Formula  Space group  Case  measured  Theory  Vacuum work function [eV]
Sn2RhCa(170) surface  Cmcm  -  -  r2SCAN meta-GGA  3.39
W3Ti(114) surface  Immm  -  -  r2SCAN meta-GGA  4.28
CaRhIn  Pnma  (101) surface  -  r2SCAN meta-GGA  2.98
Ga2Fe6B(10-10) surface  P-62m  -  -  r2SCAN meta-GGA  4.58
tetragonal Fe2B  I4/mcm  (312) surface  Fe2B (I4/mcm): work function 3.3 eV  r2SCAN meta-GGA  4.44
Ho5SiS5(010) surface  C2/m  -  -  r2SCAN meta-GGA  3.30
Ce11O20(01-3) surface  P-1  -  -  r2SCAN meta-GGA  3.67
V5C2(111) surface  C2/m  -  -  r2SCAN meta-GGA  3.49
Er3Ca2Te6(001) surface  C2/m  -  -  r2SCAN+rVV10  1.34
Co3Al2Si  P4/mmm  (111) surface  -  r2SCAN meta-GGA  4.64
Sc2ZrN3  Immm  (105) surface  -  DFT (PBEsol)  2.16
Zn3Hf2(001) surface  I4/mmm  -  -  r2SCAN meta-GGA  3.84